DFT results

When C5Ca2Co5LuY2 (space group P42/mmc, No. 131) (double counting: fixed, bands: r2scan, kelvin: 600) is calculated with r2SCAN+DMFT at 600 K with a fixed double counting, paramagnetic, the calculated paramagnetic-phase band gap from dynamical mean-field theory is 0.0 eV, the DMFT long-time local moment along one axis in the paramagnetic state, maximum over sites is 0.64 Bohr magnetons and the largest instantaneous local magnetic moment along one axis from DMFT is 1.49 Bohr magnetons.
When AlGe2N3 (space group Pmn21, No. 31) is calculated with r²SCAN, the magnetization M is 0.00 μ_B/atom.
When Cu5FeSc6O13 (space group P-6m2) is calculated with HSE, the volume per atom is 12.5 Å3/atom.
We ran r2SCAN+rVV10 on Ag2RhSe5Si (space group I4/mmm, No. 139) and found that its volume per atom is 24.2 Å3/atom.
We ran r2SCAN+rVV10 on the (102) surface of MnFeTe2 (space group Pmma) and found that its surface energy is 0.52 J m⁻².
We ran r²SCAN on B3Ba4LiN6 (space group Im-3m, No. 229) and found that its magnetization M is 0.00 μ_B/atom.
When RuReO4 (space group P21) is calculated with r²SCAN, the compression modulus is 260 GPa.
We ran r²SCAN on GaGe3N5 (space group P21, No. 4) and found that its volume per atom is 12.3 Å3/atom.
When CoN5Ti2W (space group C2/m, No. 12) is calculated with r²SCAN, the volume per atom is 10.2 Å3/atom.
When FeNiSbAs (space group Pmn21) is calculated with r²SCAN, the compression modulus is 110 GPa.
When AcGa3Zr5 (space group Pbcm, No. 57) is calculated with r²SCAN, the density is 7.31 g cm⁻³, the energy relative to competing phases is 59 meV/atom, the cohesion energy is 4.96 eV atom⁻¹ and the D(EF) is 0.86 per eV per atom.
When the NNbO3Zr (100) surface (space group P21, No. 4) is calculated with r²SCAN, the ionization energy is 7.19 eV.
When N3RhTi4 (space group R-3m, No. 166) is calculated with r²SCAN, the density is 6.40 g cm⁻³, the energy relative to competing phases is 50 meV/atom, the cohesion energy is 6.44 eV atom⁻¹ and the D(EF) is 0.63 per eV per atom.
When Bi2Mn2Pd (space group I4/mmm, No. 139) is calculated with r2SCAN+rVV10, the maximum on-site magnetic moment is 3.99 Bohr magnetons, the spontaneous magnetization is 0.00 T, the Fermi-level spin polarization magnitude is 0.00 % and the FM stabilisation energy against the most favourable competing order is -59 meV per magnetic atom.
When the (0001) surface plane of tungsten(III) oxide (W2O3) (space group R-3c, No. 167) is calculated with r²SCAN, the vacuum work function is 4.48 eV.
We ran r2SCAN+rVV10 on Cu3P2Ti (space group Pmn21, No. 31) and found that its calculated band gap is 0.00 eV.
When SrLaFe4Si4 (space group P4/mmm) is calculated with r²SCAN, the formation enthalpy is -0.36 eV atom⁻¹.
We ran r2SCAN+U on F7Ni2Y (space group P212121, No. 19) and found that its formation enthalpy is -3.09 eV atom⁻¹.
When bromine trifluoride (BrF3) (space group Cmc21, No. 36) is calculated with HSE, the calculated smallest valence-to-conduction band separation at the same k-point is 4.37 eV.
We ran r²SCAN on zinc titanium nitride (ZnTiN2) (space group Pna21, No. 33) and found that its magnetization M is 0.00 μ_B/atom.
When the MoN2Zr (011) surface (space group Pnma, No. 62) is calculated with r²SCAN, the vacuum work function is 2.68 eV.
We ran r²SCAN on Nb6Mn6BeGeSi2As2 (space group P3) and found that its compression modulus is 155 GPa.
We ran r2SCAN+rVV10 on SbSe4Y (space group P-3m1, No. 164) and found that its density is 5.57 g cm⁻³, its energy relative to competing phases is 205 meV/atom, its cohesion energy is 3.84 eV atom⁻¹ and its D(EF) is 0.61 per eV per atom.
When Fe4GeTi3 (space group P4/mmm, No. 123) is calculated with r²SCAN, the density is 7.44 g cm⁻³, the energy relative to competing phases is 125 meV/atom, the cohesion energy is 4.81 eV atom⁻¹ and the D(EF) is 0.04 per eV per atom.